DFT results

crystal	case	theory	remark	electronic energy difference E(doublet) − E(quartet) [eV]
gaseous RhMeF2⁺	quartet, cation of: difluoro(methyl)rhodium	ωB97M-V//ωB97X-D3(BJ)	the doublet is spin-contaminated, so the true gap may differ much	0.45